a free pair of neutral magnesium and ruthenium atoms (head-on approach along the lowest potential curve found, at the stated c.m. energy) was studied in scalar-relativistic Hartree-Fock (remark: not checked against measurements), where its minimum internuclear distance at a collision energy of 1000 eV equals 0.505 Å and its minimum internuclear distance at a collision energy of 3000 eV equals 0.335 Å. Within scalar-relativistic ωB97M-V, an isolated pair of neutral P and Sn atoms (lowest electronic state found, head-on collision, by centre-of-mass energy) (remark: not checked against measurements) is found to have a minimum internuclear distance at a collision energy of 1 eV of 1.791 Å, a minimum internuclear distance at a collision energy of 3 eV of 1.712 Å, a minimum internuclear distance at a collision energy of 10 eV of 1.551 Å, a minimum internuclear distance at a collision energy of 30 eV of 1.326 Å, a minimum internuclear distance at a collision energy of 100 eV of 1.038 Å and a minimum internuclear distance at a collision energy of 300 eV of 0.800 Å. Within scalar-relativistic CCSD(T), a free pair of neutral sulfur and rhenium atoms (head-on approach along the lowest potential curve found, at the stated c.m. energy) (remark: not checked against measurements; lacks spin-orbit coupling, which matters here) is found to have a minimum internuclear distance at a collision energy of 1 eV of 1.669 Å, a minimum internuclear distance at a collision energy of 3 eV of 1.611 Å, a minimum internuclear distance at a collision energy of 10 eV of 1.480 Å, a minimum internuclear distance at a collision energy of 30 eV of 1.298 Å and a minimum internuclear distance at a collision energy of 100 eV of 1.049 Å. an isolated neutral Au–Au atom pair (head-on approach along the lowest potential curve found, at the stated c.m. energy) was studied in scalar-relativistic PBE0 (remark: not checked against measurements), where its minimum internuclear distance at a collision energy of 1 eV equals 2.027 Å, its minimum internuclear distance at a collision energy of 3 eV equals 1.940 Å, its minimum internuclear distance at a collision energy of 10 eV equals 1.773 Å, its minimum internuclear distance at a collision energy of 30 eV equals 1.561 Å, its minimum internuclear distance at a collision energy of 100 eV equals 1.294 Å and its minimum internuclear distance at a collision energy of 300 eV equals 1.041 Å. an isolated pair of neutral Sb and W atoms (lowest electronic state found, head-on collision, by centre-of-mass energy) was studied in scalar-relativistic LDA (remark: not checked against measurements; lacks spin-orbit coupling, which matters here), where its minimum internuclear distance at a collision energy of 1 eV equals 1.918 Å, its minimum internuclear distance at a collision energy of 3 eV equals 1.860 Å, its minimum internuclear distance at a collision energy of 10 eV equals 1.722 Å, its minimum internuclear distance at a collision energy of 30 eV equals 1.521 Å and its minimum internuclear distance at a collision energy of 100 eV equals 1.243 Å. a free pair of neutral carbon and cadmium atoms (head-on approach along the lowest potential curve found, at the stated c.m. energy) was studied in scalar-relativistic MP2 (remark: not checked against measurements), where its minimum internuclear distance at a collision energy of 1 eV equals 1.711 Å, its minimum internuclear distance at a collision energy of 3 eV equals 1.540 Å, its minimum internuclear distance at a collision energy of 10 eV equals 1.330 Å, its minimum internuclear distance at a collision energy of 30 eV equals 1.089 Å, its minimum internuclear distance at a collision energy of 100 eV equals 0.830 Å and its minimum internuclear distance at a collision energy of 300 eV equals 0.625 Å. Within scalar-relativistic ωB97M-V, an isolated pair of neutral He and Tc atoms (lowest electronic state found, head-on collision, by centre-of-mass energy) (remark: not checked against measurements) is found to have a minimum internuclear distance at a collision energy of 1 eV of 1.842 Å, a minimum internuclear distance at a collision energy of 3 eV of 1.394 Å, a minimum internuclear distance at a collision energy of 10 eV of 1.114 Å, a minimum internuclear distance at a collision energy of 30 eV of 0.877 Å, a minimum internuclear distance at a collision energy of 100 eV of 0.630 Å and a minimum internuclear distance at a collision energy of 300 eV of 0.4421 Å. Within scalar-relativistic r2SCAN, an isolated pair of neutral H and Co atoms (lowest electronic state found, head-on collision, by centre-of-mass energy) (remark: not checked against measurements; r2SCAN's free Co atom has a configuration that isn't the lowest in CCSD(T)) is found to have a minimum internuclear distance at a collision energy of 1 eV of 1.014 Å, a minimum internuclear distance at a collision energy of 3 eV of 0.940 Å, a minimum internuclear distance at a collision energy of 10 eV of 0.791 Å, a minimum internuclear distance at a collision energy of 30 eV of 0.610 Å and a minimum internuclear distance at a collision energy of 100 eV of 0.4229 Å. a free pair of neutral tantalum and rhenium atoms (head-on approach along the lowest potential curve found, at the stated c.m. energy) was studied in scalar-relativistic ωB97M-V (remark: not checked against measurements; lacks spin-orbit coupling, which matters here), where its minimum internuclear distance at a collision energy of 1 eV equals 1.733 Å, its minimum internuclear distance at a collision energy of 3 eV equals 1.675 Å, its minimum internuclear distance at a collision energy of 10 eV equals 1.558 Å, its minimum internuclear distance at a collision energy of 30 eV equals 1.399 Å and its minimum internuclear distance at a collision energy of 100 eV equals 1.186 Å. Within scalar-relativistic MP2, a free pair of neutral technetium and lutetium atoms (head-on approach along the lowest potential curve found, at the stated c.m. energy) (remark: not checked against measurements; less sure, as one determinant describes the pair poorly; far from CCSD(T), as second order isn't enough) is found to have a minimum internuclear distance at a collision energy of 1 eV of 1.675 Å and a minimum internuclear distance at a collision energy of 3 eV of 1.610 Å. Within scalar-relativistic LDA, a free pair of neutral zirconium and cesium atoms (head-on approach along the lowest potential curve found, at the stated c.m. energy) (remark: not checked against measurements) is found to have a minimum internuclear distance at a collision energy of 1000 eV of 0.707 Å and a minimum internuclear distance at a collision energy of 3000 eV of 0.505 Å. an isolated pair of neutral B and Pt atoms (lowest electronic state found, head-on collision, by centre-of-mass energy) was studied in scalar-relativistic Hartree-Fock (remark: not checked against measurements), where its minimum internuclear distance at a collision energy of 300 eV equals 0.627 Å, its minimum internuclear distance at a collision energy of 1000 eV equals 0.4237 Å and its minimum internuclear distance at a collision energy of 3000 eV equals 0.2774 Å. Within scalar-relativistic MP2, an isolated pair of neutral K and Sr atoms (lowest electronic state found, head-on collision, by centre-of-mass energy) (remark: not checked against measurements) is found to have a minimum internuclear distance at a collision energy of 1 eV of 3.013 Å, a minimum internuclear distance at a collision energy of 3 eV of 2.408 Å, a minimum internuclear distance at a collision energy of 10 eV of 1.859 Å, a minimum internuclear distance at a collision energy of 30 eV of 1.471 Å, a minimum internuclear distance at a collision energy of 100 eV of 1.102 Å and a minimum internuclear distance at a collision energy of 300 eV of 0.817 Å. an isolated pair of neutral N and Na atoms (lowest electronic state found, head-on collision, by centre-of-mass energy) was studied in scalar-relativistic LDA (remark: not checked against measurements), where its minimum internuclear distance at a collision energy of 1000 eV equals 0.2764 Å and its minimum internuclear distance at a collision energy of 3000 eV equals 0.1522 Å. Within scalar-relativistic LDA, a free pair of neutral technetium and barium atoms (head-on approach along the lowest potential curve found, at the stated c.m. energy) (remark: not checked against measurements) is found to have a minimum internuclear distance at a collision energy of 1000 eV of 0.713 Å and a minimum internuclear distance at a collision energy of 3000 eV of 0.515 Å. Within scalar-relativistic ωB97M-V, a free pair of neutral calcium and chromium atoms (head-on approach along the lowest potential curve found, at the stated c.m. energy) (remark: not checked against measurements) is found to have a minimum internuclear distance at a collision energy of 1000 eV of 0.4891 Å and a minimum internuclear distance at a collision energy of 3000 eV of 0.3273 Å. a free pair of neutral argon and tellurium atoms (head-on approach along the lowest potential curve found, at the stated c.m. energy) was studied in scalar-relativistic Hartree-Fock (remark: not checked against measurements), where its minimum internuclear distance at a collision energy of 1 eV equals 2.715 Å, its minimum internuclear distance at a collision energy of 3 eV equals 2.247 Å, its minimum internuclear distance at a collision energy of 10 eV equals 1.782 Å, its minimum internuclear distance at a collision energy of 30 eV equals 1.475 Å, its minimum internuclear distance at a collision energy of 100 eV equals 1.152 Å and its minimum internuclear distance at a collision energy of 300 eV equals 0.857 Å. a free pair of neutral hydrogen and lanthanum atoms (head-on approach along the lowest potential curve found, at the stated c.m. energy) was studied in scalar-relativistic LDA (remark: not checked against measurements), where its minimum internuclear distance at a collision energy of 1000 eV equals 0.2162 Å and its minimum internuclear distance at a collision energy of 3000 eV equals 0.1159 Å. a free pair of neutral phosphorus and technetium atoms (head-on approach along the lowest potential curve found, at the stated c.m. energy) was studied in scalar-relativistic LDA (remark: not checked against measurements), where its minimum internuclear distance at a collision energy of 1000 eV equals 0.530 Å and its minimum internuclear distance at a collision energy of 3000 eV equals 0.3606 Å. a free pair of neutral molybdenum and lutetium atoms (head-on approach along the lowest potential curve found, at the stated c.m. energy) was studied in scalar-relativistic CCSD(T) (remark: not checked against measurements), where its minimum internuclear distance at a collision energy of 10 eV equals 1.597 Å, its minimum internuclear distance at a collision energy of 30 eV equals 1.395 Å, its minimum internuclear distance at a collision energy of 100 eV equals 1.148 Å, its minimum internuclear distance at a collision energy of 300 eV equals 0.928 Å, its minimum internuclear distance at a collision energy of 1000 eV equals 0.699 Å and its minimum internuclear distance at a collision energy of 3000 eV equals 0.518 Å. a free pair of neutral rubidium and xenon atoms (head-on approach along the lowest potential curve found, at the stated c.m. energy) was studied in scalar-relativistic MP2 (remark: not checked against measurements), where its minimum internuclear distance at a collision energy of 1 eV equals 2.818 Å, its minimum internuclear distance at a collision energy of 3 eV equals 2.468 Å, its minimum internuclear distance at a collision energy of 10 eV equals 2.069 Å, its minimum internuclear distance at a collision energy of 30 eV equals 1.691 Å, its minimum internuclear distance at a collision energy of 100 eV equals 1.290 Å and its minimum internuclear distance at a collision energy of 300 eV equals 0.972 Å. a free pair of neutral sodium and scandium atoms (head-on approach along the lowest potential curve found, at the stated c.m. energy) was studied in scalar-relativistic ωB97M-V (remark: not checked against measurements), where its minimum internuclear distance at a collision energy of 1 eV equals 2.245 Å, its minimum internuclear distance at a collision energy of 3 eV equals 1.848 Å, its minimum internuclear distance at a collision energy of 10 eV equals 1.482 Å, its minimum internuclear distance at a collision energy of 30 eV equals 1.187 Å, its minimum internuclear distance at a collision energy of 100 eV equals 0.861 Å and its minimum internuclear distance at a collision energy of 300 eV equals 0.609 Å. Within scalar-relativistic PBE0, a free pair of neutral carbon and niobium atoms (head-on approach along the lowest potential curve found, at the stated c.m. energy) (remark: not checked against measurements) is found to have a minimum internuclear distance at a collision energy of 1 eV of 1.295 Å, a minimum internuclear distance at a collision energy of 3 eV of 1.254 Å, a minimum internuclear distance at a collision energy of 10 eV of 1.157 Å, a minimum internuclear distance at a collision energy of 30 eV of 1.012 Å, a minimum internuclear distance at a collision energy of 100 eV of 0.808 Å and a minimum internuclear distance at a collision energy of 300 eV of 0.604 Å. Within scalar-relativistic CCSD(T), a free pair of neutral yttrium and silver atoms (head-on approach along the lowest potential curve found, at the stated c.m. energy) (remark: not checked against measurements) is found to have a minimum internuclear distance at a collision energy of 1 eV of 2.063 Å, a minimum internuclear distance at a collision energy of 3 eV of 1.928 Å, a minimum internuclear distance at a collision energy of 10 eV of 1.692 Å, a minimum internuclear distance at a collision energy of 100 eV of 1.154 Å, a minimum internuclear distance at a collision energy of 300 eV of 0.918 Å and a minimum internuclear distance at a collision energy of 1000 eV of 0.682 Å.